Calculated properties

[r2SCAN+rVV10] bare anatase TiO2(001), etch step CHF3(g) → CF2 (near the surface, with no covalent bond to it) + F (on 1 Ti) + H (on 1 O), with the surface's Ti-O parted (CHF3 breaking its C-F bond), 1.28 nm² cell (remark: other bonds change too; the saddle covers only a later part of the step; the surface is metastable, as it has a lower form): ΔZPE of activation from the adsorbed state = -0.19 eV, difference in zero-point vibrational energy between the transition state and the separated reactants = -0.15 eV
[r2SCAN+rVV10] H:Si(001)-2×1, reaction GeH3SiH3(g) + H* → SiH3* + GeH4(g) (exchange with a surface group; the molecule's Si atom gives one of its own H atoms to the leaving group, and takes the surface's) at a surface Si atom, lateral cell size 2.36 nm²: ΔZPE (adsorbed reactants → transition state) = -0.06 eV, vibrational zero-point contribution to the saddle-point energy relative to the reactants at infinite separation = -0.04 eV, ΔZPE of adsorption prior to reaction = 0.02 eV, zero-point energy correction to the reaction energy (separated reactants to separated products) = -0.02 eV
[r2SCAN+rVV10] α-cristobalite SiO2(101) at a hydroxyl coverage of 4.9 nm⁻² (one OH per silanol Si), reaction O-SiH2(NHtBu)* + NH2 → O-SiH(NHtBu)* + NH3 (hydrogen abstraction by a radical; following O-H* + SiH2(NHtBu)2 → O-SiH2(NHtBu)* + tBuNH2; the grafted Si is bonded to one O of the surface), lateral cell size 1.63 nm²: ΔZPE (adsorbed reactants → transition state) = -0.06 eV, vibrational zero-point contribution to the saddle-point energy relative to the reactants at infinite separation = 0.02 eV, zero-point energy correction to the reaction energy (separated reactants to separated products) = 0.15 eV
[r2SCAN+rVV10] hydroxylated α-Al2O3(0001) slab carrying 15.3 bridging OH groups per square nanometre, reaction O-H* + TiBr4 → O-TiBr3* + HBr (first ligand exchange), lateral cell size 1.37 nm²: ΔZPE (adsorbed reactants → transition state) = -0.20 eV, vibrational zero-point contribution to the saddle-point energy relative to the reactants at infinite separation = 0.00 eV, ΔZPE of adsorption prior to reaction = 0.01 eV, zero-point energy correction to the reaction energy (separated reactants to separated products) = -0.16 eV
[r2SCAN+rVV10] bare GaAs(110), etch step *GaBr + Br2(g) → *GaBr-Br + Br (on 1 As), where Br is shared with Ga (Br2 splitting its Br-Br bond; once the site has reacted with 1 Br2), 1.35 nm² cell (remark: the molecule first splits at other atoms; the saddle covers only a later part of the step): zero-point correction to the activation barrier (from the start of the path) = -0.01 eV, transition-state ZPVE relative to that of the separated reactants = 0.01 eV
[r2SCAN+rVV10] SiC (4H polytype, (000-1) surface, each top C singly H-terminated), etch step (*Si)3CH + CH3(g) → (*Si)3C• + CH4(g) (CH3• taking H), 0.98 nm² slab model (remark: on the hexagonally stacked one of this polytype's two terraces): ZPE correction to Ea (adsorbed state → TS) = -0.04 eV, transition-state ZPVE relative to that of the separated reactants = -0.03 eV, zero-point vibrational energy (ZPVE) correction to the pre-reaction adsorption energy = 0.01 eV, zero-point energy correction to the reaction energy from separated reactants to separated products = 0.11 eV
[r2SCAN+rVV10] β-Si3N4(0001) surface with 6.0 NH2/nm² and 6.0 NH/nm², reaction N-H* + SnMe(NMe2)3 → N-SnMe(NMe2)2* + HNMe2 (first ligand exchange), lateral cell size 1.50 nm²: ΔZPE (adsorbed reactants → transition state) = -0.09 eV, vibrational zero-point contribution to the saddle-point energy relative to the reactants at infinite separation = -0.06 eV, ΔZPE of adsorption prior to reaction = 0.02 eV, zero-point energy correction to the reaction energy (separated reactants to separated products) = 0.00 eV
[r2SCAN+rVV10] bare In0.5Ga0.5As(110), etch step *InCl2 + Cl2(g) → *InCl2-Cl + Cl (on 1 As and 1 In), where Cl is shared with In (Cl2 splitting its Cl-Cl bond; once the site has reacted with 2 Cl2), 1.46 nm² cell (remark: the alloy is an ordered stand-in; the saddle may be that of another motion): zero-point correction to the activation barrier (from an intermediate) = -0.01 eV, difference in zero-point vibrational energy between the transition state and the separated reactants = 0.02 eV
[r2SCAN+rVV10] (001)-(2×1) surface of Ge, clean away from the reaction site, reaction CH3* → CH2* + H* (decomposition of an adsorbed fragment; the group's H moves to a surface Ge atom that is three or more bonds from its site) at the two atoms of one dimer (Ge-CH3 and Ge-H), lateral cell area of 2.56 nm²: ZPE contribution to the activation energy = -0.20 eV
[r2SCAN+rVV10] otherwise clean InN(10-10), reaction CH3* → CH2* + H* (decomposition of an adsorbed fragment; the group's H moves to a surface N atom that is three or more bonds from its site, and its C atom bonds to a surface In atom that is two bonds from its site) at two bonded surface atoms (In-CH3 and N-H), 1.61 nm² cell (remark: its electronic state is in doubt): ZPE contribution to the activation energy = -0.15 eV